Calculated properties

According to AM05, Ru on the Ti site in geikielite (TiMgO3) (space group R-3) (site fraction 1/14) (remark: doubtful: it includes the strain energy of another functional's geometry) has a ΔE_sub of 7.60 eV.
According to HSE06, P on the Te site (site 2 of 2) in Sn6S2SeTe3 (space group C2/m) (site fraction 1/9) (remark: doubtful: it includes the strain energy of another functional's geometry) has a ΔE_sub of 0.68 eV.
At the r2SCAN level, Au substituting for Nb in GdNbO4 (space group C2/c) (1 in 4) shows a ΔE_sub of 12.32 eV.
At the PET-OMAD-S (machine-learned potential) level, Pb on the Ga site in Sn2GaCuO6 (space group R3) (site fraction 1/4) shows a ΔE_sub of 2.44 eV.
According to PET-OMat-S (machine-learned potential), In on the Ga site (site 3 of 3) in AlGaP2 (space group C2) (site fraction 1/9) has a ΔE_sub of 0.51 eV.
According to PBEsol, Cd substituting for In in MgHf4InC2 (space group P-6m2) (1 in 4) has a ΔE_sub of 0.69 eV.
At the HSE06 level, Cd substituting for Mg (next to 4 Mg and 4 Zr) in Mg2ZrRh (space group F-43m) (1 in 16) shows a ΔE_sub of -0.27 eV.
At the LDA level, Pd on the Ir site in Al4Ni2CoIr (space group R-3m) (site fraction 1/4) (remark: doubtful: it includes the strain energy of another functional's geometry) shows a ΔE_sub of 0.10 eV.
At the PBEsol level, Ti substituting for Sc in Lu2ScAlO6 (space group C2/m) (1 in 4) shows a ΔE_sub of 1.85 eV.
At the SCAN level, Nb substituting for Pb in β-PbO2 (space group P42/mnm) (1 in 8) (remark: doubtful: it includes the strain energy of another functional's geometry) shows a ΔE_sub of -6.46 eV.
At the BEEF-vdW level, Hf substituting for Ti (next to 4 Co, 6 Ti and 4 W) in Ti4WCo3 (space group P4/mmm) (1 in 16) (remark: doubtful: it includes the strain energy of another functional's geometry) shows a ΔE_sub of 0.34 eV.
According to HSE06, Ge on the Si site (site 2 of 2) in TiW2Si2C5 (space group R3m) (site fraction 1/8) (remark: doubtful: the cell isn't fully relaxed) has a ΔE_sub of 1.21 eV.
According to PBEsol, Cd on the Ga site in L12 Ga3Sc (site fraction 1/24) has a ΔE_sub of 0.35 eV.
According to r2SCAN, Sn on the Ga site in GaCr6Ge (space group Pm-3) (site fraction 1/4) has a ΔE_sub of 1.51 eV.
According to r²SCAN+SOC, V substituting for Ge in Hf5Ge3 (space group P63/mcm) (1 in 12) (remark: doubtful: it includes the strain energy of another functional's geometry) has a ΔE_sub of 2.48 eV.
According to PBEsol, Zn on the Cu site in CuYOSe (space group P4/nmm) (site fraction 1/8) has a ΔE_sub of 1.17 eV.
According to r2SCAN, Ge on the Al site (site 3 of 5) in Al5InN4P2 (space group Cm) (site fraction 1/15) (remark: doubtful: it includes the strain energy of another functional's geometry) has a ΔE_sub of 2.43 eV.
According to r²SCAN+SOC, Ga on the In site in InNb (space group I4/mmm) (site fraction 1/12) (remark: doubtful: it includes the strain energy of another functional's geometry) has a ΔE_sub of -0.10 eV.
At the mBEEF level, P substituting for N in SrLaRh2N2 (space group P-4m2) (1 in 8) (remark: doubtful: it includes the strain energy of another functional's geometry) shows a ΔE_sub of 1.07 eV.
At the HSE06 level, Sn substituting for Ga in TiRhPdGa (space group I-4m2) (1 in 8) shows a ΔE_sub of 0.80 eV.
At the PBEsol level, C on the N site (site 1 of 2) in In3BN4 (space group P6_3mc) (site fraction 1/16) shows a ΔE_sub of 2.93 eV.
At the PBEsol level, Cd on the As site in Cu3AsS4 (space group I-42m) (site fraction 1/4) shows a ΔE_sub of -0.24 eV.
According to PET-OMAD-S (machine-learned potential), Ag substituting for Cd in CdZn2S3 (space group Imm2) (1 in 5) has a ΔE_sub of 1.59 eV.
At the HSE06 level, I on the Te site in PtMgTe (space group F-43m) (site fraction 1/8) (remark: doubtful: it includes the strain energy of another functional's geometry) shows a ΔE_sub of 1.72 eV.
At the r²SCAN+SOC level, Br substituting for Te in Zr7Te (space group Fm-3m) (1 in 4) (remark: doubtful: it includes the strain energy of another functional's geometry) shows a ΔE_sub of 2.07 eV.
At the PBEsol level, Mo on the Zr site (next to 3 Si and 4 Zn) in ZnZr2Si (space group C2) (site fraction 1/14) shows a ΔE_sub of 1.34 eV.
At the PBEsol level, Nb on the Mo site (site 1 of 2) in alpha-MoNiO4 (site fraction 1/4) shows a ΔE_sub of -1.20 eV.
At the r2SCAN level, Al on the Si site (site 1 of 3) in MoCo2Si3 (space group R3m) (site fraction 1/12) shows a ΔE_sub of 0.52 eV.
At the HSE06 level, In substituting for Sb in CaPt7Sb2P2 (space group I4/mmm) (1 in 4) shows a ΔE_sub of 0.06 eV.
At the PBEsol level, P on the Ge site in Sr3GeN3 (space group R-3) (site fraction 1/6) (remark: doubtful: the cell isn't fully relaxed) shows a ΔE_sub of -1.54 eV.
According to HSE06, Br substituting for Cl (1-fold site) in H4Pb2CuO4Cl2 (space group P4mm) (1 in 4) has a ΔE_sub of 0.33 eV.
At the PBEsol level, Fe on the In site (site 1 of 2) in bixbyite In2O3 (site fraction 1/16) shows a ΔE_sub of 1.65 eV.